Relaxed structures from a DFT study of the As vacancy at the As core of the Frank partial of vacancy type in GaAs (F-43m)

They can include metastable forms and reference structures, such as a clean host or a free molecule. Learned potentials proposed many of the starting structures, and made any amorphous part.

The defect in the dipole's cell (As307Ga308, net moment 1 μB), relaxed in r2SCAN:
615
Lattice="21.3215 -21.2769 -1.8854 20.0624 21.2769 1.9412 0 0 16.0337" pbc="T T T"
Ga 26.298 -11.042 0.039
As 26.299 -8.583 0.035
Ga 28.543 -7.606 0.006
As 33.075 -7.447 0.031
As 21.712 -5.303 0.049
As 28.517 -5.198 0.019
Ga 24.014 -4.541 0.038
As 7.998 -4.091 0.039
Ga 30.559 -3.87 0.032
Ga 10.376 -3.463 -0.003
Ga 3.361 -2.952 0.044
As 24.102 -2.106 0.036
Ga 29.543 -1.69 0.037
Ga 26.364 -1.22 0.022
As 19.11 -18.335 0.102
Ga 21.5 -17.574 0.109
As 21.592 -15.112 0.084
Ga 23.952 -14.335 0.078
Ga 16.949 -14.092 0.084
As 23.977 -11.872 0.058
As 17.005 -11.626 0.075
Ga 19.352 -10.942 0.069
Ga 12.434 -10.386 0.085
As 19.384 -8.491 0.063
As 12.453 -7.929 0.1
Ga 21.707 -7.749 0.052
Ga 14.817 -7.357 0.066
Ga 7.906 -6.578 0.051
Ga 35.279 -6.255 0.053
As 14.849 -4.922 0.065
Ga 17.195 -4.299 0.061
As 35.285 -3.728 0.053
Ga 37.643 -2.845 0.061
As 17.225 -1.881 0.08
Ga 19.542 -1.167 0.06
As 3.505 -0.466 0.061
As 37.712 -0.348 0.057
Ga 9.475 7.581 1.796
As 14.099 7.607 1.918
As 9.537 10.04 1.875
As 16.309 11.011 1.95
Ga 11.692 11.342 1.913
Ga 29.694 -10.607 2.017
As 29.768 -8.145 2.028
Ga 25.158 -7.764 2.041
Ga 31.898 -6.768 2.036
As 25.157 -5.313 2.039
Ga 27.415 -4.381 2.025
As 31.893 -4.26 2.037
Ga 13.736 -3.995 2.048
As 4.524 -3.824 2.041
Ga 6.916 -3.142 2.039
Ga 34.06 -2.925 2.049
As 27.731 -1.949 2.029
Ga 22.989 -1.245 2.043
As 7.195 -0.632 2.037
As 34.067 -0.296 2.046
Ga 4.829 0.324 2.037
Ga 31.873 1.002 2.034
As 22.976 1.183 2.041
As 16.122 1.34 2.036
Ga 25.285 1.958 2.032
Ga 18.413 2.082 2.038
As 4.973 2.825 2.031
As 32.155 3.485 2.027
Ga 34.541 4.04 2.03
As 25.291 4.366 2.026
Ga 27.638 4.936 2.024
Ga 20.784 5.301 2.03
As 7.366 6.193 1.958
As 34.653 6.527 2.02
As 27.723 7.369 2.011
As 20.841 7.74 1.992
Ga 30.103 7.874 2.015
Ga 23.158 8.489 1.998
Ga 16.332 8.564 1.96
As 30.129 10.332 2.007
As 23.199 10.936 1.987
Ga 25.542 11.632 1.995
Ga 18.613 11.859 1.967
As 25.597 14.087 1.987
As 18.642 14.318 1.959
Ga 20.981 15.105 1.973
As 21.051 17.567 1.968
As 22.692 -18.402 2.119
Ga 17.939 -17.483 2.103
As 25.137 -15.145 2.087
As 18.065 -15.004 2.088
Ga 20.428 -14.272 2.087
Ga 27.487 -14.295 2.069
As 20.485 -11.809 2.072
As 27.488 -11.789 2.052
As 13.55 -11.324 2.077
Ga 22.822 -11.041 2.062
Ga 15.902 -10.702 2.077
As 22.848 -8.583 2.054
As 15.926 -8.25 2.074
Ga 18.274 -7.609 2.065
As 8.973 -7.545 2.06
Ga 11.32 -6.93 2.07
As 18.296 -5.173 2.064
As 11.346 -4.44 2.083
Ga 20.61 -4.446 2.055
As 20.682 -2.01 2.053
As 13.677 -1.584 2.059
Ga 16.072 -1.05 2.107
Ga 38.954 0.461 2.06
Ga 7.375 3.621 2.054
As 18.487 4.511 2.064
Ga 13.934 5.207 2.143
As 11.528 4.73 2.618
As 12.609 1.607 3.398
As 10.85 6.919 3.672
Ga 12.922 8.283 3.897
As 12.903 10.718 3.918
Ga 15.14 11.778 3.949
As 15.156 14.257 3.943
As 26.292 -8.578 4.048
As 12.452 -7.922 4.048
Ga 28.523 -7.576 4.028
As 33.081 -7.448 4.037
As 28.506 -5.178 4.036
Ga 24.019 -4.542 4.046
Ga 30.56 -3.87 4.041
Ga 3.365 -2.953 4.037
As 24.106 -2.107 4.046
Ga 29.545 -1.689 4.024
Ga 26.369 -1.224 4.043
As 3.507 -0.469 4.013
Ga 1.168 0.402 4.007
As 30.534 0.509 4.043
Ga 35.36 0.523 4.044
As 26.395 1.157 4.043
Ga 21.822 2.021 4.034
Ga 14.906 2.113 4.005
As 35.617 3.056 4.04
Ga 3.766 3.655 4.023
As 28.731 4.127 4.046
As 21.891 4.455 4.036
Ga 31.12 4.489 4.043
Ga 24.203 5.197 4.043
As 31.211 6.947 4.024
Ga 33.576 7.492 4.026
As 24.267 7.628 4.004
As 17.445 7.779 3.986
Ga 26.608 8.286 3.992
Ga 19.739 8.585 3.997
As 26.647 10.722 3.992
As 19.756 11.036 3.977
Ga 29.021 11.269 4.004
Ga 22.081 11.803 3.987
As 22.132 14.26 3.978
Ga 24.486 14.98 3.991
Ga 17.474 15.135 3.959
As 17.509 17.605 3.953
Ga 19.878 18.405 3.966
As 19.973 20.882 3.96
As 19.11 -18.338 4.111
Ga 21.499 -17.58 4.119
As 21.587 -15.116 4.094
Ga 23.944 -14.34 4.086
Ga 16.945 -14.098 4.089
As 23.97 -11.875 4.069
As 17.003 -11.631 4.078
Ga 26.286 -11.039 4.052
Ga 19.351 -10.944 4.075
Ga 12.439 -10.378 4.065
As 19.385 -8.494 4.067
Ga 21.709 -7.751 4.059
Ga 14.811 -7.337 4.074
Ga 7.863 -6.632 4.065
Ga 35.284 -6.252 4.057
As 21.717 -5.306 4.055
As 14.834 -4.893 4.066
Ga 17.191 -4.316 4.073
As 7.906 -4.163 4.067
As 35.286 -3.726 4.052
Ga 37.644 -2.842 4.068
As 17.246 -1.901 4.07
Ga 19.555 -1.163 4.052
As 37.712 -0.346 4.062
As 19.514 1.267 4.058
As 8.55 2.61 4.084
As 15.097 4.505 4.136
Ga 17.374 5.343 4.067
Ga 10.272 -3.631 4.187
Ga 12.676 -0.651 4.151
Ga 8.245 0.108 4.178
Ga 11.007 3.104 4.423
As 10.343 -1.219 4.834
Ga 28.61 1.837 4.8
Ga 9.611 7.363 5.819
As 9.606 9.912 5.836
As 7.398 6.141 5.936
As 14.059 7.624 5.944
Ga 11.691 11.335 5.915
As 27.502 -11.806 6.042
Ga 29.725 -10.651 5.959
As 29.779 -8.175 6.01
Ga 31.9 -6.775 6.041
Ga 27.417 -4.375 6.045
As 31.894 -4.261 6.048
As 27.751 -1.945 6.043
Ga 22.977 -1.255 6.048
Ga 31.932 0.881 6.045
As 22.927 1.173 6.033
Ga 25.208 1.919 6.031
As 4.973 2.817 6.035
As 32.151 3.422 6.036
Ga 7.41 3.587 6.046
Ga 34.525 4.031 6.042
As 25.33 4.349 6.028
Ga 27.662 5.07 6.027
Ga 20.791 5.296 6.044
As 34.649 6.52 6.033
As 27.707 7.467 6.016
As 20.853 7.737 6.003
Ga 30.104 7.895 6.02
Ga 23.166 8.484 6.008
Ga 16.304 8.567 5.98
As 30.134 10.349 6.012
As 23.19 10.926 5.995
As 16.308 11.019 5.963
Ga 25.534 11.59 6.003
Ga 18.613 11.864 5.977
As 25.566 14.042 5.998
As 18.642 14.324 5.968
Ga 20.983 15.107 5.977
As 21.054 17.568 5.97
As 22.696 -18.404 6.129
Ga 17.936 -17.483 6.11
As 25.146 -15.148 6.087
As 18.062 -15.004 6.096
Ga 20.424 -14.273 6.093
Ga 27.507 -14.317 6.054
As 20.482 -11.81 6.079
As 13.536 -11.304 6.084
Ga 22.818 -11.04 6.071
Ga 15.897 -10.714 6.078
As 22.848 -8.583 6.063
As 15.923 -8.267 6.067
Ga 25.157 -7.76 6.052
As 8.973 -7.571 6.069
Ga 18.272 -7.625 6.072
Ga 11.359 -7.092 6.084
As 25.16 -5.309 6.05
As 18.297 -5.192 6.068
As 11.41 -4.667 6.089
Ga 20.609 -4.457 6.059
Ga 13.743 -4.005 6.085
As 4.462 -3.86 6.053
Ga 6.827 -3.195 6.068
Ga 34.076 -2.944 6.059
As 20.668 -2.023 6.057
As 13.836 -1.558 6.115
Ga 16.19 -1.03 6.086
As 6.895 -0.677 6.084
As 34.127 -0.328 6.056
Ga 4.657 0.335 6.052
Ga 38.962 0.458 6.069
As 16.03 1.374 6.082
Ga 18.369 2.111 6.061
As 18.486 4.537 6.074
Ga 13.9 5.205 6.13
As 11.537 4.532 6.389
Ga 28.608 1.839 7.272
As 10.326 -1.227 7.354
As 10.869 6.902 7.813
Ga 12.869 8.32 7.919
As 12.903 10.75 7.933
Ga 26.298 -11.041 8.047
Ga 28.545 -7.609 8.029
As 28.518 -5.2 8.042
Ga 10.272 -3.653 7.999
As 24.113 -2.107 8.046
Ga 26.372 -1.217 8.036
Ga 8.244 0.104 8.001
As 30.528 0.51 8.042
As 26.391 1.163 8.026
As 19.562 1.26 8.031
Ga 21.86 2.019 8.045
As 35.616 3.053 8.046
Ga 3.774 3.652 8.024
As 28.728 4.133 8.016
As 21.909 4.453 8.042
Ga 31.118 4.49 8.024
Ga 24.215 5.195 8.018
As 31.208 6.949 8.024
Ga 33.569 7.506 8.031
As 24.266 7.625 8.018
As 17.448 7.788 7.993
Ga 26.606 8.277 8.039
Ga 19.743 8.584 8.001
As 26.638 10.709 8.019
As 19.751 11.033 7.986
Ga 29.01 11.252 8.017
Ga 15.141 11.799 7.96
Ga 22.074 11.792 7.997
As 22.11 14.245 7.988
As 15.158 14.275 7.955
Ga 24.458 14.951 7.996
Ga 17.479 15.145 7.969
As 17.515 17.614 7.962
Ga 19.888 18.411 7.973
As 19.999 20.887 7.968
As 19.108 -18.337 8.117
Ga 21.496 -17.575 8.123
As 21.588 -15.113 8.098
Ga 23.947 -14.335 8.085
Ga 16.946 -14.094 8.098
As 23.976 -11.872 8.071
As 17.003 -11.628 8.086
Ga 19.351 -10.948 8.083
Ga 12.43 -10.395 8.104
As 26.3 -8.582 8.051
As 19.387 -8.5 8.074
As 12.447 -7.94 8.117
Ga 21.708 -7.754 8.066
Ga 14.816 -7.385 8.073
As 33.077 -7.445 8.055
Ga 7.862 -6.648 8.071
Ga 35.282 -6.254 8.076
As 21.719 -5.309 8.06
As 14.848 -4.952 8.064
Ga 24.018 -4.541 8.053
Ga 17.198 -4.333 8.073
As 7.905 -4.182 8.064
Ga 30.561 -3.874 8.053
As 35.286 -3.727 8.073
Ga 3.355 -2.961 8.061
Ga 37.645 -2.845 8.08
As 17.256 -1.914 8.084
Ga 29.546 -1.692 8.058
Ga 19.569 -1.171 8.072
Ga 12.638 -0.718 8.095
As 3.494 -0.475 8.081
As 37.713 -0.348 8.076
Ga 1.161 0.4 8.052
Ga 35.361 0.521 8.069
As 8.552 2.625 8.094
As 15.069 4.545 8.143
Ga 17.37 5.356 8.08
Ga 15.008 2.152 8.182
Ga 10.943 3.393 8.435
As 12.667 1.619 8.938
Ga 9.514 7.513 9.761
As 7.386 6.152 9.944
As 14.088 7.678 9.934
As 9.56 10.001 9.87
Ga 11.692 11.342 9.935
Ga 27.483 -14.301 10.047
Ga 29.71 -10.645 10.017
As 29.776 -8.173 10.044
Ga 27.414 -4.379 10.043
As 27.73 -1.947 10.048
As 22.992 1.181 10.048
Ga 25.296 1.96 10.045
As 4.979 2.809 10.043
As 32.152 3.486 10.044
Ga 34.538 4.04 10.048
As 25.29 4.367 10.044
Ga 27.637 4.934 10.042
Ga 20.81 5.305 10.046
As 34.65 6.528 10.037
As 27.721 7.367 10.028
As 20.844 7.743 10.017
Ga 30.1 7.871 10.032
Ga 23.157 8.48 10.02
Ga 16.336 8.588 9.994
As 30.124 10.328 10.024
As 23.186 10.923 10.006
As 16.313 11.032 9.971
Ga 25.525 11.602 10.014
Ga 18.617 11.869 9.988
As 25.56 14.048 10.005
As 18.641 14.326 9.978
Ga 20.98 15.105 9.992
As 21.047 17.566 9.986
As 22.687 -18.404 10.13
Ga 17.938 -17.482 10.119
As 25.133 -15.147 10.088
As 18.064 -15.003 10.104
Ga 20.427 -14.272 10.102
As 20.484 -11.809 10.089
As 27.49 -11.798 10.053
As 13.547 -11.326 10.098
Ga 22.821 -11.042 10.076
Ga 15.902 -10.714 10.092
As 22.847 -8.584 10.07
As 15.929 -8.266 10.085
Ga 25.157 -7.765 10.056
As 8.961 -7.563 10.084
Ga 18.278 -7.629 10.078
Ga 11.31 -6.957 10.097
Ga 31.899 -6.778 10.061
As 25.157 -5.313 10.057
As 18.309 -5.195 10.071
As 11.321 -4.47 10.113
Ga 20.62 -4.457 10.066
As 31.894 -4.266 10.06
Ga 13.732 -4.128 10.074
As 4.499 -3.845 10.065
Ga 6.887 -3.195 10.081
Ga 34.06 -2.927 10.07
As 20.707 -2.02 10.057
As 13.719 -1.725 10.073
Ga 23.009 -1.246 10.053
Ga 16.103 -1.086 10.069
As 7.152 -0.696 10.097
As 34.065 -0.297 10.064
Ga 4.807 0.307 10.063
Ga 38.953 0.46 10.08
Ga 31.871 1.003 10.052
As 16.255 1.311 10.063
Ga 18.527 2.1 10.055
Ga 7.393 3.576 10.067
As 18.515 4.528 10.064
Ga 13.955 5.286 10.175
As 11.538 4.745 10.582
As 12.727 1.543 11.427
As 10.827 6.904 11.693
Ga 12.903 8.272 11.932
As 12.896 10.709 11.948
Ga 28.525 -7.585 12.038
As 28.507 -5.184 12.05
As 17.282 -1.925 12.036
Ga 29.542 -1.689 12.04
Ga 19.585 -1.172 12.049
As 3.506 -0.476 12.046
Ga 1.167 0.399 12.031
Ga 15.075 2.124 11.999
Ga 3.758 3.653 12.027
As 31.209 6.946 12.042
Ga 33.574 7.49 12.045
As 24.267 7.625 12.026
As 17.436 7.779 12.014
Ga 26.607 8.28 12.013
Ga 19.732 8.585 12.023
As 26.641 10.714 12.013
As 19.748 11.033 11.999
Ga 29.016 11.255 12.027
Ga 15.136 11.769 11.977
Ga 22.074 11.794 12.008
As 15.154 14.249 11.968
As 22.119 14.25 11.999
Ga 24.471 14.961 12.012
Ga 17.472 15.13 11.982
As 17.507 17.601 11.974
Ga 19.876 18.401 11.987
As 19.971 20.879 11.982
As 19.11 -18.337 12.127
Ga 21.499 -17.578 12.134
As 21.589 -15.115 12.109
Ga 23.948 -14.339 12.097
Ga 16.947 -14.097 12.108
As 23.971 -11.875 12.082
As 17.004 -11.632 12.098
Ga 26.288 -11.044 12.06
Ga 19.352 -10.945 12.094
Ga 12.437 -10.377 12.089
As 26.292 -8.582 12.061
As 19.385 -8.495 12.088
As 12.452 -7.92 12.079
Ga 21.709 -7.753 12.077
As 33.081 -7.466 12.063
Ga 14.822 -7.373 12.094
Ga 7.869 -6.628 12.092
Ga 35.28 -6.261 12.08
As 21.717 -5.307 12.074
As 14.855 -4.941 12.09
Ga 24.018 -4.543 12.064
Ga 17.206 -4.338 12.072
As 7.917 -4.155 12.105
Ga 30.557 -3.869 12.058
As 35.284 -3.732 12.071
Ga 3.359 -2.961 12.064
Ga 37.642 -2.846 12.088
As 24.105 -2.107 12.067
Ga 26.367 -1.222 12.063
Ga 12.723 -0.791 12.113
As 37.709 -0.348 12.08
As 30.531 0.509 12.061
Ga 35.359 0.524 12.061
As 26.391 1.159 12.064
As 19.571 1.258 12.077
Ga 21.864 2.02 12.052
As 8.549 2.617 12.105
As 35.617 3.056 12.056
As 28.729 4.126 12.066
As 15.145 4.514 12.121
As 21.894 4.454 12.061
Ga 31.118 4.488 12.061
Ga 24.204 5.196 12.066
Ga 17.412 5.346 12.076
Ga 10.282 -3.608 12.236
Ga 8.263 0.114 12.196
Ga 11.003 3.164 12.358
Ga 28.606 1.835 12.821
As 10.386 -1.172 12.875
Ga 9.553 7.321 13.824
As 7.345 6.147 13.934
As 9.606 9.873 13.855
Ga 11.692 11.311 13.949
Ga 29.719 -10.659 13.975
As 29.779 -8.181 14.02
Ga 16.233 -1.053 14.034
As 4.95 2.823 14.039
Ga 27.661 5.068 14.048
As 13.984 7.489 13.968
As 27.709 7.466 14.037
As 20.85 7.731 14.022
Ga 30.105 7.892 14.04
Ga 16.239 8.493 14.012
Ga 23.163 8.483 14.029
As 30.133 10.346 14.034
As 23.189 10.924 14.014
As 16.281 10.962 13.986
Ga 25.534 11.592 14.023
Ga 18.589 11.834 14.001
As 25.57 14.046 14.019
As 18.629 14.3 13.989
Ga 20.972 15.093 14.001
As 21.047 17.558 13.992
As 22.693 -18.401 14.145
Ga 17.939 -17.482 14.128
As 25.14 -15.144 14.105
As 18.066 -15.002 14.115
Ga 20.429 -14.272 14.112
Ga 27.495 -14.307 14.082
As 20.484 -11.808 14.099
As 27.494 -11.801 14.059
As 13.539 -11.303 14.103
Ga 22.821 -11.041 14.088
Ga 15.9 -10.715 14.103
As 22.847 -8.582 14.082
As 15.926 -8.268 14.1
Ga 25.157 -7.764 14.068
As 8.984 -7.558 14.092
Ga 18.272 -7.618 14.093
Ga 11.363 -7.06 14.112
Ga 31.897 -6.774 14.055
As 25.157 -5.311 14.068
As 18.293 -5.183 14.091
As 11.427 -4.625 14.134
Ga 20.607 -4.454 14.077
Ga 27.414 -4.376 14.058
As 31.893 -4.261 14.062
Ga 13.77 -4.015 14.092
As 4.483 -3.844 14.075
Ga 6.852 -3.148 14.102
Ga 34.074 -2.943 14.075
As 20.659 -2.019 14.08
As 27.746 -1.946 14.061
As 13.894 -1.589 14.096
Ga 22.97 -1.254 14.069
As 6.955 -0.623 14.14
As 34.125 -0.328 14.072
Ga 4.685 0.339 14.073
Ga 38.961 0.459 14.086
Ga 31.931 0.882 14.062
As 22.928 1.173 14.067
As 16.099 1.347 14.068
Ga 25.209 1.918 14.059
Ga 18.41 2.102 14.064
As 32.151 3.422 14.053
Ga 7.365 3.606 14.07
Ga 34.526 4.031 14.059
As 25.328 4.348 14.052
As 18.476 4.524 14.101
Ga 13.865 5.034 14.131
Ga 20.78 5.291 14.071
As 34.65 6.52 14.051
As 12.123 3.349 14.489
Ga 28.607 1.837 15.295
As 10.59 -0.976 15.411
As 10.705 6.846 15.878
Ga 13.073 -0.222 16.029
Ga 8.403 0.228 16.003
Ga 3.769 3.657 16.043
As 28.729 4.132 16.034
Ga 31.12 4.49 16.041
Ga 24.208 5.195 16.039
As 31.21 6.948 16.043
Ga 33.571 7.506 16.049
As 24.269 7.626 16.035
As 17.403 7.69 16.005
Ga 12.835 8.19 15.964
Ga 19.701 8.54 16.013
As 12.878 10.655 15.957
As 26.644 10.717 16.038
As 19.735 11 16.003
Ga 29.016 11.261 16.038
Ga 15.113 11.752 15.978
Ga 22.063 11.78 16.015
As 15.146 14.241 15.973
As 22.114 14.24 16.007
Ga 24.466 14.962 16.017
Ga 17.466 15.127 15.987
As 17.508 17.601 15.98
Ga 19.882 18.404 15.993
As 19.996 20.883 15.988
Ga 1.167 0.402 16.065
As 30.529 0.51 16.06
Ga 35.361 0.522 16.084
As 26.391 1.161 16.051
As 19.538 1.263 16.07
Ga 14.681 1.792 16.076
Ga 21.838 2.017 16.075
As 8.582 2.842 16.098
As 35.619 3.054 16.063
As 21.9 4.452 16.067
Ga 17.267 5.226 16.119
Ga 26.608 8.282 16.057
As 14.973 4.286 16.172
Ga 10.724 4.357 16.23
